First-principles data

Within PBEsol, Mo self-diffusion along the Σ3 (112)[1-10] symmetric tilt grain boundary in bcc Mo (remark: the same calculation in r2SCAN missed its lab check; may depend on the cell's width) is found to have a migration barrier of the Mo self-interstitial (along [1-10]) of 1.11 eV.